According to DFT-r2SCAN, LaNiBi2 (P4/nmm) has a lowest optical phonon frequency at Γ (imaginary shown as negative) of -41.65 cm^-1.